DFT results

| crystal | space group | case | functional | remark | Ga 2p binding-energy shift from the defect-free crystal in the initial-state approximation (average of 3 atoms 3.0 Å from the defect center) [eV] | Ga 2p binding-energy shift from the defect-free crystal in the initial-state approximation (average of 6 atoms 4.2 Å from the defect center) [eV] | Ga 2p binding energy shift relative to defect-free bulk in the initial-state approximation (single atom 5.0 Å from the defect centre) [eV] | Ga 2p binding energy shift relative to defect-free bulk in the initial-state approximation (single atom 5.1 Å from the defect centre) [eV] |
|---|---|---|---|---|---|---|---|---|
| zinc-blende GaAs | F-43m | Si on As's site next to Si on Ga's site, charge 0 | DFT (r2SCAN) | such values missed their lab check, which had only other elements; one k-point can split like atoms by about 0.3 eV | -0.38 | 0.09 | 0.11 | 0.11 |